amorphous Ge₄₄Te₃₂Se₂₄ (at.%) | r²SCAN with HSE06's shift (remark: a learned potential made the glass) | index of refraction (n) for 1550 nm light 4.071